Simulation summary

compound & symmetry & theory & remark & result \\
\hline
TiN (001)/C-terminated W$_{2}$C (110) interface & - & r2SCAN+rVV10 & - & separation work 2.40 J m⁻²; W$_{adh}$ (upper limit 2 × metal surface energy) 2.40 J m⁻²; contact angle 69.6 deg; interface spacing 2.09 Å \\
junction between BaSnO$_{3}$ and BaZr$_{0.25}$Sn$_{0.75}$O$_{3}$, (001) orientation, at the in-plane lattice constant of BaSnO$_{3}$ & - & a dielectric-dependent hybrid + spin-orbit coupling & - & E$_{v}$(first layer) - E$_{v}$(second layer) 0.0177 eV; theoretical E$_{g}$(first layer) 3.03 eV; theoretical E$_{g}$(second layer) 4.71 eV \\
Pb$_{2}$ZrTiO$_{6}$ (110) (I4mm) [perovskite (100)]/Ba$_{2}$ZnAs$_{2}$ (110) (Ibam) heterostructure & - & r2SCAN+rVV10 with HSE06 band edges & - & E$_{v}$(film) - E$_{v}$(substrate) -2.94 eV \\
Dy$_{2}$O$_{3}$ (110) (Ia$\bar{3}$)/SiC (110) (F$\bar{4}$3m) heterostructure & - & r2SCAN+rVV10 with HSE06 band edges & 4f levels left out & E$_{v}$(film) - E$_{v}$(substrate) -1.92 eV; E$_{c}$(film) - E$_{c}$(substrate) 1.35 eV \\
Sc$_{6}$In$_{2}$O & P$\bar{3}$m1 & r²SCAN & - & E$_{f}$ -1.07 eV/atom \\
F-43m AgI(110) on Cmce Ba5Sb4(201), fit 2 & - & r2SCAN+rVV10 & - & ideal work of separation (W$_{sep}$) 1.09 J m⁻²; d$_{min}$ (film–substrate) 2.63 Å; interfacial dipole 1.47 eV \\
Hf$_{4}$Os$_{3}$Zn & Im$\bar{3}$m & r²SCAN & - & E$_{f}$ -0.64 eV/atom \\
CuSe$_{2}$ (010) (Pnnm) deposited on Ga$_{2}$O$_{3}$ (10$\bar{1}$1) (R$\bar{3}$c) & - & r2SCAN+rVV10 with HSE06 band edges & this method failed a lab check: a barrier's change between two metals on one substrate & barrier height Φ$_{Bn}$ 1.44 eV; barrier height Φ$_{Bp}$ 3.20 eV \\
AlTi on amorphous HfSiO4 & - & r²SCAN & a learned potential made the glass & workfunction of the detached gate metal 3.97 eV; unrelaxed W$_{sep}$ 1.45 J m⁻² \\
MoSe$_{2}$ monolayer contacted by Pb (100) & - & r2SCAN+rVV10 with HSE06 band edges & this method failed a lab check: a barrier's change between two contacts, against spectra & barrier height Φ$_{Bn}$ 0.512 eV; barrier height Φ$_{Bp}$ 1.29 eV \\
LaOBr & P4/nmm & r2SCAN+rVV10 & - & magnetic moment per atom 0.00 μB per atom \\
CdO (100) (Fm$\bar{3}$m)/WSe$_{2}$ (0001) (P6$_{3}$/mmc) heterostructure & - & r2SCAN+rVV10 with HSE06 band edges & - & E$_{v}$(film) - E$_{v}$(substrate) -0.459 eV; E$_{c}$(film) - E$_{c}$(substrate) -0.996 eV \\
Fm-3m Au(111) on Fm-3m Cs2TeCl6(111), fit 2 & - & r2SCAN+rVV10 & - & d$_{min}$ (film–substrate) 3.19 Å; interfacial dipole 0.889 eV \\
LiI (110) (Fm$\bar{3}$m)/CaSnO$_{3}$ (010) (Pnma) heterostructure & - & r2SCAN+rVV10 with HSE06 band edges & - & E$_{v}$(film) - E$_{v}$(substrate) 1.96 eV; E$_{c}$(film) - E$_{c}$(substrate) 2.71 eV \\
Si0.09375Ge0.90625/Si on Si0.75Ge0.25(110) & - & HSE06 + spin-orbit coupling & - & E$_{c}$(second layer) - E$_{c}$(first layer) -0.317 eV; E$_{v}$(first layer) - E$_{v}$(second layer) 0.856 eV; theoretical E$_{g}$(first layer) 0.513 eV; theoretical E$_{g}$(second layer) 1.05 eV \\
CsMgNbO$_{4}$ & F$\bar{4}$3m & r²SCAN & - & density ρ 3.20 g/cc; decomposition energy (negative if stable) 52 meV per atom; atomization energy per atom 5.63 eV/atom \\
TiTaRe$_{2}$ & Fm$\bar{3}$m & r²SCAN & - & density ρ 16.00 g/cc; decomposition energy (negative if stable) -8 meV per atom; atomization energy per atom 7.44 eV/atom; DOS at the Fermi level 0.49 per eV per atom \\
SrO (100) (Fm$\bar{3}$m)/La$_{2}$Zr$_{2}$O$_{7}$ (110) (Fd$\bar{3}$m) heterostructure & - & r2SCAN+rVV10 with HSE06 band edges & - & E$_{v}$(film) - E$_{v}$(substrate) 0.618 eV; E$_{c}$(film) - E$_{c}$(substrate) -0.154 eV \\
In0.5Ga0.5As/In0.25Al0.5625Ga0.1875As on In0.375Ga0.625As(001) & - & HSE06 + spin-orbit coupling & - & E$_{c}$(second layer) - E$_{c}$(first layer) 0.621 eV; E$_{v}$(first layer) - E$_{v}$(second layer) 0.311 eV; theoretical E$_{g}$(first layer) 0.708 eV; theoretical E$_{g}$(second layer) 1.64 eV \\
MoO$_{2}$ (10$\bar{1}$) (P2$_{1}$/c) deposited on LaAlO$_{3}$ (0001) (R$\bar{3}$c) & - & r2SCAN+rVV10 with HSE06 band edges & this method failed a lab check: a barrier's change between two metals on one substrate & barrier height Φ$_{Bn}$ 2.45 eV; barrier height Φ$_{Bp}$ 2.80 eV \\
HfO$_{2}$ (11$\bar{1}$) (P2$_{1}$/c) grown on La$_{2}$SiO$_{5}$ (010) (P2$_{1}$/c) & - & r2SCAN+rVV10 & - & ideal work of separation (W$_{sep}$) 1.11 J m⁻²; d$_{min}$ (film–substrate) 2.09 Å; interfacial dipole 1.42 eV \\
Fm-3m SrCl2(111) on P21 Te2O5(10-1) & - & r2SCAN+rVV10 & - & ideal work of separation (W$_{sep}$) 0.448 J m⁻²; d$_{min}$ (film–substrate) 2.68 Å; interfacial dipole 0.240 eV \\
bilayer with WTe$_{2}$ on top of MoTe$_{2}$ & - & HSE06 with r2SCAN's spin-orbit shift & - & theoretical E$_{g}$(bottom layer) 1.37 eV; theoretical E$_{g}$(top layer) 1.14 eV \\
TiC (100) (Fm$\bar{3}$m) grown on PaN (100) (Fm$\bar{3}$m) & - & r2SCAN+rVV10 & - & ideal work of separation (W$_{sep}$) 2.34 J m⁻²; d$_{min}$ (film–substrate) 2.42 Å; junction contact potential 1.95 eV \\